DFT results

crystal, symmetry, case, functional, remark, result
originally unterminated anatase TiO2(101) in which 3.4 oxygen atoms per nm² have each been exchanged for 2 bromine, -, 1.16 nm² surface cell, HSE06//r2SCAN+rVV10, -, "shift of the vacuum level from the unmodified surface, relative to the potential deep in the slab 1.19 eV"
a bilayer of H-MoSTe (S-Mo-Te from the bottom) on WSe2 in AbA CbC stacking, -, "sites lettered from the bottom, anions in capitals, strained to a common lattice", HSE06-D3(BJ) on r2SCAN+rVV10 geometries, not checked against measurements, potential step ΔV (upper minus lower vacuum) 1487.6 mV
H_i near the interface of nitrided SiO2 with polar-face 4H-SiC, -, "depth 1.9 Å in a-SiO2 from interface 1, Si-face 4H-SiC(0001)/nitrided SiO2, binds to 1 N in charge state +1 and to 1 Si in charge state -1", TASK, one site in one model; the same calculation in HSE06 missed its lab check, U_eff (q = 0) -3.03 eV
α-cristobalite SiO2(101) with 4.9 Q3 silanols (single Si-OH) per nm², -, "reaction O-H* + SiMe3Cl + pyridine → O-SiMe3* + pyridine·HCl (first ligand exchange), 1.63 nm² surface cell", ωB97M-V//r2SCAN+rVV10, not checked against measurements, "energy of co-adsorbing both molecules ahead of reaction (negative when bound) -1.40 eV; E(separated products) − E(separated reactants) -0.61 eV; reaction energy at the most stable site found, from separated reactants to separated products -0.72 eV; reaction energy ΔE, separated reactants → adsorbed products (before desorption) -1.72 eV; energy needed to release the adsorbed product into the gas phase 1.11 eV"
formation of CF3C(O)CC(CF3)O* and H* from an adsorbed hfac ligand on the Ir(211) facet, -, hfac: hexafluoroacetylacetonate, rev-vdW-DF2, this method missed its lab check, "intrinsic activation energy of the surface step, from the adsorbed reactant 0.77 eV"
amorphous In-Ga-Zn oxide (In:Ga:Zn = 2:1:1), -, "In atom (bonded to 5 O and 1 H; to 6 O without the defect; 1.89 Å from the defect) at an O vacancy holding two H (charge 0; as two H on metals; the missing O was bonded to 1 In, 1 Ga and 1 Zn; nearest metals Zn at 1.5 Å, Ga at 2.0 Å, In at 2.2 Å, Ga at 2.8 Å and Zn at 3.7 Å)", r2SCAN, "such values missed their lab check, which had only other elements; a learned potential made the glass", QCC C_Q for In-115 165 MHz; asymmetry parameter of the nuclear quadrupole interaction 0.85
indium nitride, -, P_i defect, HSE06, a lower state may be missing; the guest may have taken a host atom's site; this method missed its lab check, highest thermodynamically stable charge state 5 e
gas-phase oxidative addition Ru(CH3)Cp(CO) + NH3 → RuH(CH3)(NH2)Cp(CO), -, -, ωB97M-V//ωB97X-D3(BJ), this method missed its lab check on activation energies, enthalpic barrier at 298 K from infinitely separated reactants along the singlet reaction path 45.4 kJ mol⁻¹
gaseous FeCl(CO)4, -, name: tetracarbonylchloroiron, PBE0-D3(BJ)//ωB97X-D3(BJ), not checked against measurements; a ground state's spin is unsure, ionization energy (adiabatic) 8.24 eV
germanium, -, "Be_Ge defect, under the most favourable growth conditions for the dopant, Δμ_Be = 0 eV and Δμ_Ge = 0 eV relative to the elemental phases", r2SCAN with HSE06 band edges, an unsure finite-size correction; not checked against measurements, formation energy in the -2 charge state with the Fermi level at the valence band maximum 1.32 eV; defect formation energy E^f for a mid-gap Fermi level 0.56 eV
wurtzite-type GaN doped with zinc on 8.33% of the cation sites and oxygen on 8.33% of the anion sites, -, "zero stress, single Ga44Zn4N44O4 SQS, lowest-energy unconstrained switching path found, 48 f.u. reversed", r2SCAN+rVV10, not checked against measurements, switching barrier Eb 113.0 meV per formula unit
amorphous Al2O3 film surface with an areal OH density of 7.2/nm², -, "reaction [C2H5O]* + Mo(cht)(CO)3 → [C2H5O]Mo(cht)(CO)2* + CO (Mo(cht)(CO)3 = tricarbonyl(cycloheptatriene)molybdenum) at a full inhibitor layer of ethanol (bound by EtOH + OH* → C2H5O* + H2O; 5.4 per nm²), 1.11 nm² supercell", ωB97M-V//r2SCAN+rVV10, not checked against measurements; one patch of a glass that a learned potential made; the slab has a lower form, ΔE_rxn (separated reactants → adsorbed products) 0.73 eV
the gas-phase dissociative ionization e⁻ + ZrCpBr2 → ZrBr2 + Cp⁺ + 2 e⁻, -, -, r2SCAN-D4//ωB97X-D3(BJ), not checked against measurements, thermochemical threshold Eth(0 K) 12.78 eV
gas-phase dissociation InMe3(PH3)⁺ → InMe3 + PH3⁺, -, -, ωB97M-V//ωB97X-D3(BJ), not checked against measurements, E_diss at 0 K 2.50 eV
amorphous InGaZnO4 of low density (5.24 g/cm³), -, "Ga atom (neighbours O at 1.80, 1.86 and 1.88 Å; H at 1.64 Å; nearest metal Zn at 2.98 Å; 1.64 Å from the defect) at an O vacancy holding two H (charge 0; as two H on metals; the missing O was bonded to 2 Ga and 1 Zn; nearest metals Ga at 1.7 Å, Ga at 1.9 Å, Zn at 3.4 Å, In at 3.9 Å and Ga at 4.1 Å)", LAK ΔSCF on r2SCAN geometries, not checked against measurements; a learned potential made the glass, "EB(Ga 2p) − ⟨EB(Ga 2p, defect-free film)⟩ 0.16 eV"
TiSi2, Fddd, "C54 structure, axes b < a < c, in shear on (001) along [100], other stresses relaxed", r2SCAN, -, true stress in shear at 1.4% strain 1.11 GPa; true stress in shear at 3.5% strain 2.81 GPa; true stress in shear at 7% strain 5.74 GPa; true stress in shear at 10.5% strain 8.71 GPa; true stress in shear at 14% strain 11.4 GPa; true stress in shear at 17.5% strain 13.7 GPa
amorphous InGaZnO_x (In/Ga/Zn molar ratio 5/1/6), -, "O atom (bonded to 1 In and 3 Zn; 2.41 Å from the defect) at interstitial H (charge +1; as a hydroxyl; nearest metals Zn at 2.2 Å, Zn at 2.3 Å, Zn at 2.4 Å, In at 2.8 Å and In at 2.9 Å)", LAK on r2SCAN geometries, "such values missed their lab check; a learned potential made the glass; the sign means little, as η is near 1", electric quadrupole coupling constant C_Q of the O-17 nucleus 1.71 MHz
aluminum nitride, -, "P_Al defect, Δμi = 0 for all elements, relative to the elemental phases", r2SCAN with HSE06 band edges, not checked against measurements, defect formation energy E^f for a mid-gap Fermi level 3.47 eV; preferred defect charge q with the electron chemical potential at mid-gap 2 e
gaseous IrF3, -, name: iridium trifluoride, binary-encounter-Bethe (BEB) theory on Hartree-Fock orbitals with an ωB97M-V threshold, not checked against measurements; Hartree-Fock's electronic state may differ from DFT's, 100 eV total electron ionisation (EI) cross-section 7.17 Å²; 200 eV total electron ionisation (EI) cross-section 6.59 Å²; 500 eV total electron ionisation (EI) cross-section 4.37 Å²; 1000 eV total electron ionisation (EI) cross-section 2.79 Å²
amorphous InGaZnO_x (In/Ga/Zn molar ratio 3/2/1), -, "O atom (bonded to 1 In, 1 Ga and 1 Zn at 1.86 to 2.13 Å), pristine structure from quench run 2", HSE06 on r2SCAN geometries, such values missed their lab check; a learned potential made the glass, electric quadrupole coupling constant C_Q of the O-17 nucleus 3.52 MHz
unsupported (110) nanosheet comprising 6 cationic layers of t-Hf0.5Zr0.5O2 (P42/nmc), -, "hkl relative to a 3.6 Å × 3.6 Å × 5.2 Å cell, alternating Hf and Zr cation planes, each surface covered with 1 H2O per 26 Å² cell", HSE06 on r2SCAN+rVV10 geometries, not checked against measurements; it may have no barrier to the lower form; only metastable, excess energy over the bulk monoclinic (P21/c) polymorph and free H2O molecules at 0 K 328.7 meV per cation
amorphous InGaZnO_x (In/Ga/Zn molar ratio 10/1/1), -, "O atom (bonded to 4 In; to 3 In without the defect; 3.56 Å from the defect) at interstitial H (charge -1; as H on metal; nearest metals In at 1.8 Å, In at 1.8 Å, In at 3.2 Å, In at 3.3 Å and In at 3.5 Å)", r2SCAN, such values missed their lab check; a learned potential made the glass; usually not the lowest form at this charge; includes a lasting rearrangement of the glass, electric quadrupole coupling constant C_Q of the O-17 nucleus -3.73 MHz; asymmetry parameter of the nuclear quadrupole interaction 0.88
heavily germanium-doped 4H-SiC (P6_3mc) with 0.781% carbon-site substitution (3.8×10²⁰ cm⁻³), -, "periodic neutral impurity centers of 3m symmetry, pseudo-cubic site with a first shell of 4 Si, pristine r2SCAN lattice vectors, non-SOC calculation", r2SCAN, "not checked against measurements; another form is close in energy, and other methods may prefer it", "rms electron–impurity matrix element times supercell volume at momentum transfer 1.18 Å⁻¹, 0.00 eV from the band edge 11 eV Å³"
A15 Mo3Ge, -, cell and coordinates from the r²SCAN meta-GGA, HSE06 + Boltzmann transport with a constant mean free path, the same calculation in r2SCAN missed its lab check; the mean Hall coefficient's sign depends on the scattering that is assumed, initial slope dρ_H/dB of the ordinary Hall resistivity at 295 K (negative if electron-like) -0.320 ×10⁻¹⁰ m³/C